DFT results

formula & system & method & remark & result \\
\hline
hydroxylated monoclinic HfO2(-111), with 2.3 terminal OH and 2.3 bridging OH per nm² & surface O atom (bonded to 2 Hf; accepting an H bond from N; 0.7 Å below the adsorbate-free surface's top heavy atom) beside reacted Ta(NtBu)(NEt2)3 (turned into C16H40N4Ta (with H from the slab, on O)), coverage 0.57 per nm² & PBEsol ΔSCF on r2SCAN+rVV10 geometries & its lab check passed, but had no case like this; other products may be lower & core-level O 1s binding energy (from the vacuum level of the adsorbate-free surface, calibrated to one measured line) 534.27 eV; core-level O 1s binding-energy shift (relative to the substrate's own line) -1.07 eV \\
Ge (germanium) & substitutional Sb impurity complexed with a substitutional N impurity (Sb$_{Ge}$–N$_{Ge}$), at the measured lattice, charge 0, atom: Sb with 3 Ge at 2.61 to 2.62 Å and 1 N at 3.13 Å, part of the defect & DFT-r2SCAN & - & Bader charge of Sb (ground state) 0.03 e \\